crystal	system	theory	shortest Sc–C distance [Å]
gaseous Sc(vinyl)3⁺	doublet, rearranged, cation of: trivinylscandium	ωB97X-D3(BJ)	2.073